Computed values

* Au2S2SeSn in Cmc2_1: DFT-r2SCAN lowest Γ-point phonon frequency excluding acoustic modes (imaginary reported as negative) 30.01 cm⁻¹
* ScIrCo2 in P4/mmm: DFT-PBEsol lowest Γ-point phonon frequency excluding acoustic modes (imaginary reported as negative) 108.6 cm⁻¹
* ScCu4As2 in P42/mnm: PET-OMat-S (machine-learned potential) lowest Γ-point phonon frequency excluding acoustic modes (imaginary reported as negative) 72.65 cm⁻¹
* O6SSrZr in P312: PET-OMat-S (machine-learned potential) lowest Γ-point phonon frequency excluding acoustic modes (imaginary reported as negative) 67.40 cm⁻¹